{"formula": "amorphous InGaZnO4", "case": "O atom (neighbours Ga at 1.86 Å (which has 4 O), In at 2.22 Å (4 O), In at 2.25 Å (6 O); 2.78 Å from the defect) at an O vacancy (charge +1; the missing O was bonded to 2 In and 2 Zn; nearest metals In at 2.1 Å, Zn at 2.4 Å, In at 2.4 Å, Zn at 2.8 Å and Zn at 3.8 Å)", "xc": "r2SCAN", "remark": "a learned potential made the glass; it may ionize in a larger cell; this form is never the stable one in HSE06", "atomic s spin population ρ_s in the PAW sphere [electrons]": 0.013, "atomic p spin population (PAW sphere) [electrons]": 0.038}